DFT results

| formula | space group | case | functional | remark | result |
|---|---|---|---|---|---|
| CHP5O3 | Cc | - | SevenNet-0+D3(BJ) (machine-learned potential) | doubtful: it relaxed to a cell whose proportions differ from the given one's by over 8% | K0 33 GPa |
| B5N4P | #44 | - | vdW-DF3-opt1 | doubtful: it includes the strain energy of another functional's geometry | ΔEf -0.91 eV/atom |
| BaRu2SiP | I4mm | - | r2SCAN | - | volume per atom 20.2 Å³/atom |
| ordered NaAl0.5Ga0.5S0.5Se1.5 | #1 | - | MACE-MPA-0 (machine-learned potential) | without LO-TO splitting | top zone-centre optical mode 397 1/cm |
| ordered PbSnMg0.5Cd0.5S3 | #5 | - | PET-OMAD-S (machine-learned potential) | - | volume per atom 22.7 Å³/atom |
| C4H12Br4FeP | #216 | 0.5 GPa | rVV10 | - | volume per atom 14.2 Å³/atom |
| HfZrPdS6 | P1 | -1% biaxial strain in the (010) plane | r²SCAN+D3(BJ) | - | strain energy per atom 2.209 meV/atom; ⟨σ∥⟩ (tension positive) -1.728 GPa |
| V2Mn4GeSi | P4/mmm | - | PBEsol | - | C33 446.0 GPa; C44 113.7 GPa; isotropic Poisson ratio (VRH) 0.294; speed of sound (longitudinal, polycrystalline) 7.320 km s⁻¹; vt (polycrystal) 3.953 km s⁻¹; θD^el 585.0 K |
| scheelite-type BaMoO4 | I41/a | -1.5% uniaxial strain along [100] | PBEsol | - | directional harmonic mean hole mass ⟨1/mh*⟩⁻¹ 2.928 m0; strain energy per atom 0.641 meV/atom; uniaxial stress (+ tensile, − compressive) -0.746 GPa |
| MgRh6Pt | C2/m | - | OFR2 | doubtful: it includes the strain energy of another functional's geometry | ΔEf -0.11 eV/atom |
| 1T-TaS2 | P-3m1 | -2% uniaxial strain along [11-20] | r²SCAN+D3(BJ) | - | DOS within ~0.2 eV of EF 0.475 states/eV per atom; mean Fermi velocity ⟨vF⟩ 5.576 10⁵ m/s; strain energy per atom 4.131 meV/atom; uniaxial stress (+ tensile, − compressive) -3.490 GPa |
| Pd7Al3 | #12 | -1.6% biaxial strain parallel to (010) | HSE06 | - | DOS within ~0.2 eV of EF 0.229 states/eV per atom; strain energy per atom 5.137 meV/atom; ⟨σ∥⟩ (tension positive) -3.561 GPa |
| ordered In0.5Al0.5BN2 | #121 | - | r2SCAN | doubtful | directional harmonic mean hole mass ⟨1/mh*⟩⁻¹ 0.624 m0 |
| CaNb2Se6 | #12 | - | PBEsol0 | - | theoretical band gap 1.75 eV |
| ordered InP0.875As0.125 | #42 | - | r2SCAN | - | ρ 4.820 g/cm3; mean nearest-neighbour distance 2.560 Å; a-axis length 8.386 Å; unit-cell edge length b 16.77 Å; cell parameter along the c axis 11.86 Å; mean distance d_avg of the 4 nearest atoms from the In site 2.568 Å |
| In2Se (indium(I) selenide) | #58 | - | WC | - | DOS within ~0.4 eV of EF 0.300 states/eV per atom |